Computed values

[HSE06] Sc2RbCsCl6 (P6_3/mmc): computed least direct gap = 0.95 eV
[HSEsol] InMgKSb2 (I-4m2): computed least direct gap = 0.63 eV, density = 4.41 g/cm³, energy above competing phases = 33 meV/atom